Computed values

Compound, System, Functional, Remark, ¹⁷O quadrupolar coupling constant C_Q [MHz]
a-Ga2O3, "O atom (bonded to 3 Ga at 1.85 to 1.95 Å) (the 3rd highest in coupling of 3 such), sample 6, generated by quenching, no defect introduced", r²SCAN with semicore states, such values missed their lab check; a learned potential made the glass, 2.28